DFT results

Crystal, Space group, Case, Theory, Remark, Result
Pd5Ni, P4/mmm, "(110) surface, 5.8 Å film", r2SCAN, -, total magnetic moment per atom 0.5 μB per atom
W2MoVSe8, Pmm2, "Nb substituting for W (site 2 of 2), 1 in 4", r²SCAN+rVV10, -, "near-Fermi-level density of states (DOS, window half-width ≈ 0.4 eV) 0.446 states/eV per atom"
Na2TlInS4, #10, -, vdW-DF-cx, -, theoretical largest gap near EF 0.699 eV; theoretical highest occupied to lowest unoccupied eigenvalue gap 0.699 eV
HgSnSe, #156, "(11-20) face, film thickness 4.1 Å", r2SCAN, -, theoretical electronic band gap 1.4 eV
SnClI, #62, "Br_{Cl} defect, 1/8 substitution", r²SCAN+rVV10, -, cell length a 8.577 angstrom; lattice parameter b 4.384 angstrom; c-axis length 10.22 angstrom; average bond length at the dopant site (3 nearest neighbors) 2.976 angstrom; volume change per atom 1.292 %
La2Pd6Zn, #164, "B_{i} (q = 0) defect, 27-atom supercell, elemental reference states", PET-MAD-S 1.6 (machine-learned potential), -, formation energy 0.8 eV
RhSb3Se4S4, C2/m, -, SevenNet-0 (machine-learned potential), doubtful: it includes the strain energy of another functional's geometry, E_f -0.2 eV/atom
AlBNP, #156, -, PET-OMat-S+D3(BJ) (machine-learned potential), -, atomic volume 11 Å³ per atom
BaPbTi2O6, #38, "Sn_{Pb} defect, 1/4 substitution", r2SCAN, doubtful: it relaxed to a cell whose proportions differ from the given one's by over 8%, theoretical largest gap near EF 1.776 eV; theoretical highest occupied to lowest unoccupied eigenvalue gap 1.776 eV
CdSn3Se4, #166, "(10-10) face, film thickness 6.0 Å", PBEsol, -, E_vac − E_CBM 4.7 eV
Bi6SeS5Te3, #8, -, HSE06+D3, -, atomic volume 30 Å³ per atom
WMo2AlN4, #156, "(11-20) face, film thickness 7.4 Å", MACE-MPA-0 (machine-learned potential), -, surface energy 1.3 J/m²